First-principles data

When titanium as an impurity at the Σ = 11 (113) symmetrical tilt boundary about [1-10] in b.c.c. molybdenum (substituted for Mo, areal solute concentration 1.01 atoms/nm²) is calculated with r2SCAN + Landauer transport (remark: this method missed its lab check on pure metals' clean boundaries; may not be converged), the solute contribution to the specific grain boundary resistance is -0.004 fΩ m², the AR is 0.854 fΩ m², the electron reflection coefficient R (mean) is 51.0 % and the ballistic Landauer conductance per unit area is 0.5973 ×10¹⁵ S/m².